Task: estimate the r2SCAN+rVV10 result for the etch step (*O)2SiF2 + FNO(g) → (*O)SiF3 + *ONO (FNO breaking the Si-O back bond; once the site has reacted with 1 HF) on α-cristobalite SiO₂ cut along the (101) plane and hydroxylated to 4.9 Q³ Si–OH groups per nm² (periodic slab with a lateral area of 1.63 nm²) (remark: charges from the smooth valence density).
Answer: total QTAIM charge of the gas-derived atoms with the reaction products adsorbed -0.50 e

Q: What does r2SCAN+rVV10 give for the etch step (*N)2SiF2 + H2S(g) → (*N)SiF2(SH) + *NH (H2S breaking the Si-N back bond; once the site has reacted with 1 HF; the site also has a dative bond to *NH2) on β-Si₃N₄(0001) with NH₂ and NH coverages of 6.0 and 6.0 nm⁻² (periodic slab with a lateral area of 1.50 nm²) (remark: charges from the smooth valence density)?
A: The total Bader charge of the gas-derived atoms at the transition state is -0.14 e and the total QTAIM charge of the gas-derived atoms with the reaction products adsorbed is -0.26 e.